At the level of a mean-field microkinetic model on r2SCAN+rVV10//rev-vdW-DF2 (worse than guessing on published processes), thermal atomic layer deposition of cobalt on Co(0001) from cobalt acetylacetonate (Co(acac)2) and O2 (doses: 10 Pa for 2 s then 100 Pa for 10 s, with 5 s purges, acac: acetylacetonate) (remark: this model missed its lab check; the growth of metal is probably false, as such processes give oxides; the model has no sink for the precursor's carbon, so any that stays limits growth; no sign that the precursor is stable; the precursor may be bound too weakly, as this method favours another spin; saturation is unsure, as dense layers rebuild the surface) shows a highest temperature of the ALD window, scanned from 50 to 400 °C of 400 °C.

At the r2SCAN+rVV10 level, one antimony atom adsorbed on a 1T-phase SnS2 monolayer (remark: may depend on the cell and k-mesh) shows a d_min(adatom–S) at the lowest-energy adsorption site of 2.45 angstrom, a Δz from the clean surface's topmost atom, at the most stable binding site of 1.75 angstrom, a Bader charge at the most stable site of 0.73 e and an unsigned Hirshfeld spin moment of the adatom in its ground-state adsorption site of 0.05 μ_B.

According to r²SCAN, a Zn atom (bonded to 4 O; 3.53 Å from the defect) at an O vacancy (charge 0; the missing O was bonded to 1 Ga and 3 Zn; nearest metals Ga at 1.6 Å, Zn at 1.7 Å, Zn at 1.8 Å, Zn at 2.7 Å and Zn at 3.0 Å) in amorphous phase of In-Ga-Zn-O with 1:3:6 cation stoichiometry (remark: such values missed their lab check; a learned potential made the glass) has a ⁶⁷Zn NMR quadrupolar coupling parameter C_Q of 15.3 MHz and an asymmetry parameter of the nuclear quadrupole interaction of 0.56.

At the PBEsol on HSE06 geometries level, Cu on Zn's site next to S on O's site in wurtzite ZnO [P63mc] (charge +2, spin 1/2, about C1 symmetry, nucleus: Zn with 4 O at 1.91 to 2.03 Å and 1 Cu at 2.59 Å, 2.59 Å from the atom with the most spin) shows a Voronoi spin population of the atom of 0.011 electrons.